Formula & Symmetry & Case & experiment & Functional & Remark & Result \\
\hline
gaseous TiCpCl & - & name: chloro(cyclopentadienyl)titanium & - & ωB97M-V//ωB97X-D3(BJ) & the singlet is spin-contaminated, so the true gap is probably about twice this & relative electronic energy of the singlet (triplet = 0) 0.31 eV \\
substitutional Te on the S site in freestanding 2H-WS2 monolayer & - & - & - & HSE06 & a lower bound, as the guest's own compounds aren't counted; not checked against measurements & formation energy of the neutral defect (W-rich, Te from solid Te) -0.09 eV; formation energy of the neutral defect (S-rich, Te from solid Te) 1.28 eV \\
InGaZnO4 in the amorphous phase & - & Zn atom (bonded to 4 O; 3.84 Å from the defect) at an O vacancy (charge +2; the missing O was bonded to 2 Ga and 1 Zn; nearest metals Zn at 1.8 Å, Ga at 2.2 Å, Ga at 2.3 Å, Zn at 2.9 Å and Zn at 3.4 Å) & - & LAK on r2SCAN geometries & such values missed their lab check; a learned potential made the glass & ⁶⁷Zn quadrupole coupling C_Q (eQV_zz/h) 24.6 MHz \\
Ag & Fm-3m, #225 & (1 1 1) surface, reconstruction not included & Ag (Fm-3m): mean surface energy 1.14 J/m² & RPBE on rescaled PBEsol geometries & not checked against measurements & specific surface energy 0.56 J m⁻² \\
amorphous HfO2 with 6.7 OH per nm² & - & reaction HfCl4 → HfCl3* + Cl* at a full inhibitor layer of 2,2,6,6-tetramethyl-3,5-heptanedione (enol) (bound by Hthd + OH* → C11H19O2* + H2O; 1.7 per nm²), less one molecule per cell,, 1.19 nm² cell, gas at 10 Pa & - & transition-state theory on rev-vdW-DF2//r2SCAN+rVV10 & not checked against measurements; one patch of a glass that a learned potential made; with estimated vibrations & common logarithm of the forward reaction rate coefficient (per second, from the adsorbed state) at 250 °C 8.6 \\
Ir(acac)3-based thermal ALD of iridium on iridium (111) with H2O as the reactant gas & - & doses: 10 Pa for 2 s then 100 Pa for 10 s, with 5 s purges, acac: acetylacetonate & - & a mean-field microkinetic model on rev-vdW-DF2 (worse than guessing on published processes) & this model missed its lab check; the model has no sink for the precursor's carbon, so any that stays limits growth; the precursor may go on decomposing, so the real window may end far lower; the film may be impure & lower limit of the ALD temperature window (scanned from 50 to 400 °C) 225 °C \\
3C-SiC & F-43m, #216 & Se replacing C (SeC), in the q = +2 charge state & - & r2SCAN + T-matrix & not checked against measurements; the defect's scattering is probably a little low; a weak resonance can come from the cell's size & ν_res for phonon scattering 5.3 THz \\
wurtzite GaN containing 8.33 at.% boron relative to total cations & - & zero external stress, random alloy modelled by one Ga44B4N48 SQS & - & r2SCAN+rVV10 & not checked against measurements & piezoelectric coupling coefficient kt^2 0.9 % \\